Task: estimate the anisotropic Eliashberg theory in r²SCAN result for the ruthenium boride Ru₂B₃ (P6₃/mmc, #194).
Answer: r2SCAN superconducting critical temperature from the anisotropic Eliashberg equations with any spin–orbit coupling (SOC) correction applied 0.0 K

Task: estimate the anisotropic Eliashberg theory in r²SCAN result for the titanium zinc oxide Ti₃ZnO (Cmcm, #63).
Answer: r2SCAN superconducting critical temperature from the anisotropic Eliashberg equations with any spin–orbit coupling (SOC) correction applied 0.6 K

Task: estimate the anisotropic Eliashberg theory in r²SCAN result for the calcium ruthenium germanide CaRuGe (P4/nmm, #129).
Answer: r2SCAN superconducting critical temperature from the anisotropic Eliashberg equations with any spin–orbit coupling (SOC) correction applied 0.0 K

Task: estimate the anisotropic Eliashberg theory in r²SCAN result for the yttrium nitride Y₂N (R-3m, #166).
Answer: r2SCAN superconducting critical temperature from the anisotropic Eliashberg equations with any spin–orbit coupling (SOC) correction applied 1.5 K

Task: estimate the anisotropic Eliashberg theory in r²SCAN result for L12 Zr₃In.
Answer: r2SCAN superconducting critical temperature from the anisotropic Eliashberg equations with any spin–orbit coupling (SOC) correction applied 0.4 K

Q: What does anisotropic Eliashberg theory in r²SCAN give for the scandium zirconium nitride ScZrN₂ (R-3m, #166) (spin-orbit: if heavy)?
A: The r2SCAN superconducting critical temperature from the anisotropic Eliashberg equations with any spin–orbit coupling (SOC) correction applied is 4.1 K.

Task: estimate the anisotropic Eliashberg theory in r²SCAN result for the titanium aluminum germanide Ti₆AlGe (P-6m2, #187).
Answer: r2SCAN superconducting critical temperature from the anisotropic Eliashberg equations with any spin–orbit coupling (SOC) correction applied 1.4 K

Task: estimate the anisotropic Eliashberg theory in r²SCAN result for the niobium gallium carbide Nb₄GaC₃ (P6₃/mmc, #194).
Answer: r2SCAN superconducting critical temperature from the anisotropic Eliashberg equations with any spin–orbit coupling (SOC) correction applied 0.6 K

Q: What does anisotropic Eliashberg theory in r²SCAN give for intermetallic SrLaGa₃ (Cmcm, #63)?
A: The r2SCAN superconducting critical temperature from the anisotropic Eliashberg equations with any spin–orbit coupling (SOC) correction applied is 1.0 K.

Q: What does anisotropic Eliashberg theory in r²SCAN give for the palladium silicide Pd₂Si (I4/mmm, #139)?
A: The r2SCAN superconducting critical temperature from the anisotropic Eliashberg equations with any spin–orbit coupling (SOC) correction applied is 0.0 K.

Task: estimate the anisotropic Eliashberg theory in r²SCAN result for intermetallic Pd₃Al₂ (I4/mmm, #139).
Answer: r2SCAN superconducting critical temperature from the anisotropic Eliashberg equations with any spin–orbit coupling (SOC) correction applied 0.0 K

Q: What does anisotropic Eliashberg theory in r²SCAN give for the scandium nickel arsenide Sc₃Ni₄As₄ (Immm, #71)?
A: The r2SCAN superconducting critical temperature from the anisotropic Eliashberg equations with any spin–orbit coupling (SOC) correction applied is 0.0 K.

Q: What does anisotropic Eliashberg theory in r²SCAN give for the molybdenum aluminum silicide Mo₃Al₂Si₄ (C222, #21) (spin-orbit: if heavy)?
A: The r2SCAN superconducting critical temperature from the anisotropic Eliashberg equations with any spin–orbit coupling (SOC) correction applied is 0.6 K.

Q: What does anisotropic Eliashberg theory in r²SCAN give for intermetallic Ag₅Al₆ (C2/m, #12)?
A: The r2SCAN superconducting critical temperature from the anisotropic Eliashberg equations with any spin–orbit coupling (SOC) correction applied is 0.2 K.

Q: What does anisotropic Eliashberg theory in r²SCAN give for the yttrium zirconium nitride YZr₃N₄ (Pm-3m, #221)?
A: The r2SCAN superconducting critical temperature from the anisotropic Eliashberg equations with any spin–orbit coupling (SOC) correction applied is 9.3 K.

Q: What does anisotropic Eliashberg theory in r²SCAN give for the titanium oxide Ti₆O (P-31c, #163)?
A: The r2SCAN superconducting critical temperature from the anisotropic Eliashberg equations with any spin–orbit coupling (SOC) correction applied is 1.6 K.